Formula	Case	Method	Remark	Result
the reaction cyclo[CH2CH2CH2CHCH]* → cyclo[CH2CH2CHCHCH]* + H* on Ru(0001)	-	rev-vdW-DF2	-	C-H bond length in the transition state (breaking bond) 1.49 Å; absolute value of the transition-state imaginary frequency, frozen slab 835 cm⁻¹; net adsorbate charge at the transition state from Bader analysis -0.29 e; ZPVE correction to the forward barrier height -0.15 eV
cleavage of hydrogen from surface-bound Ta(CH3)2, with Ta(CH2)(CH3) and H both staying adsorbed, on TaSi2(10-12) terminated by silicon	-	rev-vdW-DF2	the barrier may be too low, as DFT didn't follow the whole path	C-H bond length in the transition state (breaking bond) 1.77 Å; absolute value of the transition-state imaginary frequency, frozen slab 740 cm⁻¹; net adsorbate charge at the transition state from Bader analysis 0.02 e; ZPVE correction to the forward barrier height -0.14 eV
loss of one H atom from adsorbed CH3C to the Al/Co-terminated CoAl(110) surface, leaving CH2C* and H*	-	rev-vdW-DF2	-	C-H bond length in the transition state (breaking bond) 1.52 Å; absolute value of the transition-state imaginary frequency, frozen slab 865 cm⁻¹; net adsorbate charge at the transition state from Bader analysis -0.92 e; ZPVE correction to the forward barrier height -0.13 eV
the reaction cyclo[CH2CH2CH2CH2CH2CH2]* → cyclo[CH2CH2CH2CH2CH2CH]* + H* on Mo(110)	-	rev-vdW-DF2	-	C-H bond length in the transition state (breaking bond) 1.61 Å; absolute value of the transition-state imaginary frequency, frozen slab 966 cm⁻¹; net adsorbate charge at the transition state from Bader analysis -0.41 e; ZPVE correction to the forward barrier height -0.17 eV
bond scission step C2H2* → CHC* + H* on the Al/Ni-terminated (110) facet of NiAl decorated with Al adatoms at 12.8 nm⁻²	0.94 nm² cell	rev-vdW-DF2	the barrier may be too high, as the path starts above the reactants' lowest state	C-H bond length in the transition state (breaking bond) 1.57 Å; absolute value of the transition-state imaginary frequency, frozen slab 1037 cm⁻¹; ZPVE correction to the forward barrier height -0.18 eV
IrSi(011) surface reaction cyclo[CH(CH2CH3)CH2CH2CH2CH2]* → cyclo[C(CH2CH3)CH2CH2CH2CH2]* + H* (silicon termination, unit cell with b < a < c)	-	rev-vdW-DF2	-	C-H bond length in the transition state (breaking bond) 1.53 Å; absolute value of the transition-state imaginary frequency, frozen slab 1268 cm⁻¹; net adsorbate charge at the transition state from Bader analysis -0.28 e; ZPVE correction to the forward barrier height -0.15 eV
the reaction CH3OH* → CH2OH* + H* on Ir(111)	-	rev-vdW-DF2	-	C-H bond length in the transition state (breaking bond) 1.53 Å; absolute value of the transition-state imaginary frequency, frozen slab 759 cm⁻¹; net adsorbate charge at the transition state from Bader analysis 0.14 e; ZPVE correction to the forward barrier height -0.16 eV
loss of one H atom from adsorbed CH2 to the Al/Sc-terminated Al3Sc(111) surface, leaving CH* and H*	-	rev-vdW-DF2	-	C-H bond length in the transition state (breaking bond) 1.71 Å; absolute value of the transition-state imaginary frequency, frozen slab 1081 cm⁻¹; net adsorbate charge at the transition state from Bader analysis -2.01 e; ZPVE correction to the forward barrier height -0.17 eV
the reaction CHCCCH2CHC* → CHCCCHCHC* + H* on Rh(211)	-	rev-vdW-DF2	-	C-H bond length in the transition state (breaking bond) 1.48 Å; absolute value of the transition-state imaginary frequency, frozen slab 945 cm⁻¹; net adsorbate charge at the transition state from Bader analysis -0.84 e; ZPVE correction to the forward barrier height -0.17 eV
bond scission of adsorbed CH2CHCH that gives CHCHCH* and H* on nickel (111)	-	rev-vdW-DF2	-	C-H bond length in the transition state (breaking bond) 1.70 Å; absolute value of the transition-state imaginary frequency, frozen slab 826 cm⁻¹; net adsorbate charge at the transition state from Bader analysis -0.64 e; ZPVE correction to the forward barrier height -0.13 eV
reaction CoCp(CO)2* + O* → Co(cyclo[CCHCHCHCH])(CO)2* + OH* on Co(0001)	-	rev-vdW-DF2	-	C-H bond length in the transition state (breaking bond) 1.51 Å; H-O separation at the saddle point for the nascent bond 1.20 Å; absolute value of the transition-state imaginary frequency, frozen slab 1412 cm⁻¹; net adsorbate charge at the transition state from Bader analysis -1.86 e; ZPVE correction to the forward barrier height -0.20 eV
cleavage of hydrogen from surface-bound CH3CH, with CH3C and H both staying adsorbed, on CoSi2(111) terminated by silicon	-	rev-vdW-DF2	-	C-H bond length in the transition state (breaking bond) 1.59 Å; absolute value of the transition-state imaginary frequency, frozen slab 745 cm⁻¹; net adsorbate charge at the transition state from Bader analysis -0.92 e; ZPVE correction to the forward barrier height -0.17 eV
decomposition step of surface-bound cyclic CH2CH2CH2CH2CH2CH to cyclic CH2CH2CH2CH2CHCH plus adsorbed H on N/Ti-terminated TiN(100)	-	rev-vdW-DF2	-	C-H bond length in the transition state (breaking bond) 1.74 Å; absolute value of the transition-state imaginary frequency, frozen slab 601 cm⁻¹; net adsorbate charge at the transition state from Bader analysis -0.51 e; ZPVE correction to the forward barrier height -0.16 eV
CH3CH2CH3(a) → CH3CH2CH2(a) + H(a) on the (110) face of CsCl-prototype RuSi terminated by both Ru and Si	-	rev-vdW-DF2	-	C-H bond length in the transition state (breaking bond) 1.76 Å; absolute value of the transition-state imaginary frequency, frozen slab 565 cm⁻¹; net adsorbate charge at the transition state from Bader analysis -0.21 e; ZPVE correction to the forward barrier height -0.13 eV
the reaction CH3CC* → CH2CC* + H* on Ni-terminated δ-Ni2Si(100) (axes b < a < c)	-	rev-vdW-DF2	-	C-H bond length in the transition state (breaking bond) 1.72 Å; absolute value of the transition-state imaginary frequency, frozen slab 698 cm⁻¹; net adsorbate charge at the transition state from Bader analysis -1.66 e; ZPVE correction to the forward barrier height -0.11 eV
reaction Me-amd* → CH3NC(CH3)NCH2* + H* on Al-terminated θ-CuAl2(001)	Me-amd: N,N'-dimethylacetamidinate	rev-vdW-DF2	-	C-H bond length in the transition state (breaking bond) 1.75 Å; absolute value of the transition-state imaginary frequency, frozen slab 521 cm⁻¹; net adsorbate charge at the transition state from Bader analysis -2.39 e; ZPVE correction to the forward barrier height -0.22 eV
reaction cyclo[CH2CH2CH2CHCH]* → cyclo[CH2CH2CHCHCH]* + H* on Si-terminated hexagonal MoSi2(10-11)	-	rev-vdW-DF2	a much lower path may exist	C-H bond length in the transition state (breaking bond) 1.40 Å; absolute value of the transition-state imaginary frequency, frozen slab 798 cm⁻¹; net adsorbate charge at the transition state from Bader analysis -0.58 e; ZPVE correction to the forward barrier height -0.19 eV
bond scission of adsorbed CH3C(CH3)N that gives CH3C(CH2)N* and H* on tungsten (110)	-	rev-vdW-DF2	-	C-H bond length in the transition state (breaking bond) 1.54 Å; absolute value of the transition-state imaginary frequency, frozen slab 1117 cm⁻¹; net adsorbate charge at the transition state from Bader analysis -1.29 e; ZPVE correction to the forward barrier height -0.14 eV
the reaction CH3CH(CH3)CH(CH3)CH3* → CH3CH(CH3)C(CH3)CH3* + H* on Al-terminated RuAl(100)	-	rev-vdW-DF2	-	C-H bond length in the transition state (breaking bond) 1.61 Å; absolute value of the transition-state imaginary frequency, frozen slab 1267 cm⁻¹; net adsorbate charge at the transition state from Bader analysis -0.74 e; ZPVE correction to the forward barrier height -0.17 eV
cleavage of hydrogen from surface-bound CH4, with CH3 and H both staying adsorbed, on NbSi2(10-12) terminated by silicon	-	rev-vdW-DF2	the surface itself rearranges	C-H bond length in the transition state (breaking bond) 1.60 Å; absolute value of the transition-state imaginary frequency, frozen slab 985 cm⁻¹; net adsorbate charge at the transition state from Bader analysis -0.46 e; ZPVE correction to the forward barrier height -0.12 eV
loss of one H atom from adsorbed CH3NCHCH to the Co/Si-terminated CoSi(100) surface, leaving CH3NCHC* and H*	-	rev-vdW-DF2	the barrier may be too low, as DFT didn't follow the whole path	C-H bond length in the transition state (breaking bond) 1.77 Å; absolute value of the transition-state imaginary frequency, frozen slab 590 cm⁻¹; net adsorbate charge at the transition state from Bader analysis -1.16 e; ZPVE correction to the forward barrier height -0.15 eV
loss of one H atom from adsorbed CH3CHCH2N(CH3)CH3 to the Ni/Si-terminated NiSi(111) surface, leaving CH3N(CH3)CH2CHCH2* and H*	-	rev-vdW-DF2	-	C-H bond length in the transition state (breaking bond) 1.93 Å; absolute value of the transition-state imaginary frequency, frozen slab 600 cm⁻¹; net adsorbate charge at the transition state from Bader analysis -0.88 e; ZPVE correction to the forward barrier height -0.20 eV
CH3N* → CH2N* + H* on the N-terminated ε-TaN(10-11) surface	-	rev-vdW-DF2	-	C-H bond length in the transition state (breaking bond) 2.45 Å; absolute value of the transition-state imaginary frequency, frozen slab 235 cm⁻¹; net adsorbate charge at the transition state from Bader analysis -1.31 e; ZPVE correction to the forward barrier height -0.16 eV
surface reaction CH3CCH* → CH3CC* + H* on the Si-terminated MnP-type RhSi(011) surface (axes b < a < c)	-	rev-vdW-DF2	-	C-H bond length in the transition state (breaking bond) 1.60 Å; absolute value of the transition-state imaginary frequency, frozen slab 779 cm⁻¹; net adsorbate charge at the transition state from Bader analysis -1.54 e; ZPVE correction to the forward barrier height -0.15 eV